O2 adsorbed on Rh(111) precovered with 3.0 PF3 per nm², 1.01 nm² cell
functional: RPBE//rev-vdW-DF2
remark: the same calculation in rev-vdW-DF2 missed its lab check on clean surfaces; an adsorbed state may be short-lived
change in adsorption energy relative to the clean surface (positive = weaker binding): 0.10 eV

SiH3N(CH3)2 adsorbed on Si-terminated CoSi2(111) carrying 3.4 preadsorbed C2H5C5H4 per nm², supercell area of 1.49 nm²
functional: rev-vdW-DF2
remark: this method missed its lab check on clean surfaces; the layer has a lower arrangement that the search missed; the clean surface's cell may differ in width; it binds differently on the clean surface
change in adsorption energy relative to the clean surface (positive = weaker binding): 0.61 eV

H2O adsorbed on Ru(0001) precovered with 1.3 cod per nm², 1.59 nm² cell, cod: 1,5-cyclooctadiene
functional: optB88-vdW//rev-vdW-DF2
remark: the same calculation in rev-vdW-DF2 missed its lab check on clean surfaces; the clean surface's cell may differ in width
change in adsorption energy relative to the clean surface (positive = weaker binding): 0.09 eV

adsorbed MoCl4 on Mo(321) with preadsorbed CO at 7.2 per nm², supercell area of 1.11 nm²
functional: rev-vdW-DF2
remark: this method missed its lab check on clean surfaces; the layer rearranges into a higher form than its reference, and a lower one may exist; an adsorbed state may be short-lived; it may split as it lands
change in adsorption energy relative to the clean surface (positive = weaker binding): 2.06 eV